Simulation summary

TASK on r²SCAN geometries gives InAlP2 (P-4m2) with Si on 3.12% of the P sites (6.8×10²⁰ cm⁻³) (ordered alloy, periodic array of neutral dopants, at the undoped r2SCAN lattice, no spin-orbit coupling) (remark: not checked against measurements; its carriers are neither clearly free nor bound) a ΔE$_{CBM}$ (doped minus undoped, host cores aligned) of 0.014 eV, a spectral weight retained by the conduction band edge of 99 %, a projection of the CBM state onto Si of 0.9 % and a conduction band edge spin splitting (minority minus majority) of 0.015 eV.
HSE06 on r²SCAN geometries gives crystalline InGaZnO$_4$ (R3m) at a substitutional Sb doping level of 3.1×10²¹/cm³ (Zn-site fraction 25%) (Ga/Zn layered crystal (distinct Ga and Zn layers), neutral dopant superlattice, pristine r2SCAN lattice constants, dopant site symmetry 1, without spin-orbit coupling) (remark: not checked against measurements; the host is distorted throughout the cell; another form is close in energy, and other methods may prefer it) a ΔE$_{CBM}$ (doped minus undoped, host cores aligned) of 0.484 eV, a spectral weight retained by the conduction band edge of 62 % and a projection of the CBM state onto Sb of 13 %.